{"formula": "rhombohedral ordered In0.25Ga0.75P0.25As0.75", "sg": "R3m, #160", "xc": "HSE06 hybrid DFT", "calculated minimum vertical band gap [eV]": 0.882}
{"formula": "cubic NbCoSi", "sg": "F-43m, #216", "case": "uniaxial strain ∥ [111]: +4.5%, transverse dimensions constant", "xc": "BEEF-vdW", "E_strained − E_unstrained [meV atom⁻¹]": 27.38, "σ_uniaxial (tensile > 0) [GPa]": 12.94}
{"formula": "tetragonal Hf2Nb2Zn", "sg": "I4/mmm, #139", "xc": "HSE06 hybrid DFT", "D(E) averaged from about 0.2 eV below to about 0.2 eV above EF [states/eV per atom]": 0.877}
{"formula": "trigonal SnPb2SSe2", "sg": "P-3m1, #164", "xc": "GGA-PBEsol", "calculated band gap [eV]": 0.00}
{"formula": "rhombohedral Ga2PbBr6", "sg": "R3, #146", "xc": "SevenNet-0+D3(BJ) (machine-learned potential)", "G_VRH [GPa]": 4.04, "Young's modulus E in the Hill approximation [GPa]": 11.02, "elastic modulus C11 [GPa]": 21.84, "elastic modulus C12 [GPa]": 9.53, "elastic modulus C13 [GPa]": 8.19, "elastic modulus C33 [GPa]": 26.82}
{"formula": "monoclinic Ni6Au3ZnCu2", "sg": "C2/m, #12", "xc": "PET-OMat-S (machine-learned potential)", "mean atomic volume [A^3/atom]": 12.9}
{"formula": "tetragonal MgAg2SiSe4", "sg": "I-4, #82", "xc": "GGA-PBEsol", "remark": "doubtful", "directionally averaged hole effective mass (harmonic mean) [m₀]": 0.966}
{"formula": "orthorhombic ZrSi2C3", "sg": "Imm2, #44", "case": "ε_biax = -2.4% in the (100) plane", "xc": "B3LYP", "calculated band gap [eV]": 1.54}